Simulation summary

| formula | symmetry | functional | result | experimental value |
|---|---|---|---|---|
| Nb₂Te₃ | No. 11 | r2SCAN+rVV10 | crystal density 7.68 g cm⁻³; energy relative to competing phases 17 meV per atom; energy of cohesion 4.75 eV/atom; density of states at the Fermi energy 0.43 per eV per atom | - |
| La₂SbI₂ | No. 166 | r2SCAN+rVV10 | crystal density 5.55 g cm⁻³; energy relative to competing phases -33 meV per atom; energy of cohesion 4.48 eV/atom; density of states at the Fermi energy 0.36 per eV per atom | - |
| K₂NaBP₂ | No. 12 | r²SCAN | crystal density 1.78 g cm⁻³; energy relative to competing phases -14 meV per atom; energy of cohesion 3.16 eV/atom | - |
| ErAgPb | P-62m | r²SCAN | crystal density 11.13 g cm⁻³; energy relative to competing phases 23 meV per atom; density of states at the Fermi energy 0.13 per eV per atom | - |
| K₂Sb₄O₁₁ | No. 12 | r²SCAN | crystal density 4.65 g cm⁻³; energy relative to competing phases 0 meV per atom; energy of cohesion 4.20 eV/atom | - |
| KV₂Te₃ | No. 11 | r2SCAN+rVV10 | crystal density 5.03 g cm⁻³; energy relative to competing phases 56 meV per atom; energy of cohesion 3.74 eV/atom | - |
| Sc₅In₂O₂ | No. 74 | r²SCAN | crystal density 4.70 g cm⁻³; energy relative to competing phases 60 meV per atom; energy of cohesion 5.09 eV/atom; density of states at the Fermi energy 0.56 per eV per atom | - |
| Cu₂HgGeTe₂S₂ | No. 5 | r2SCAN+rVV10 | crystal density 6.32 g cm⁻³; energy relative to competing phases 57 meV per atom; energy of cohesion 3.24 eV/atom | - |
| Fe₁₅Pt₄₀Bi | No. 1 | r²SCAN | crystal density 17.63 g cm⁻³; energy relative to competing phases 95 meV per atom; energy of cohesion 5.56 eV/atom; density of states at the Fermi energy 0.63 per eV per atom | - |
| silicocarnotite-type Ca₃Y₂Si₃O₁₂ | - | r²SCAN | crystal density 3.66 g cm⁻³; energy relative to competing phases 8 meV per atom; energy of cohesion 6.58 eV/atom | - |
| Zr₉SnO₂₀ | No. 12 | r²SCAN | crystal density 5.45 g cm⁻³; energy relative to competing phases 63 meV per atom; energy of cohesion 7.20 eV/atom | - |
| CrVO3 | R3c | r2SCAN+U+rVV10 | crystal density 5.09 g cm⁻³; energy relative to competing phases 8 meV per atom | - |
| Rb₆PdSi₂ | No. 166 | r²SCAN | crystal density 3.11 g cm⁻³; energy relative to competing phases 252 meV per atom; energy of cohesion 1.90 eV/atom; density of states at the Fermi energy 0.36 per eV per atom | - |
| ScWB₃ | No. 63 | r²SCAN | crystal density 8.74 g cm⁻³; energy relative to competing phases 38 meV per atom; energy of cohesion 6.83 eV/atom; density of states at the Fermi energy 0.16 per eV per atom | - |
| Th3P4-type Nd₃Te₄ | - | r²SCAN | crystal density 7.17 g cm⁻³; energy relative to competing phases 60 meV per atom; density of states at the Fermi energy 0.69 per eV per atom | density = 7.41 g/cm³ (cubic, theoretical density) |
| Ca7Mg24AlO32 | Fmmm | r2SCAN0 | crystal density 3.56 g cm⁻³; energy relative to competing phases 143 meV per atom | - |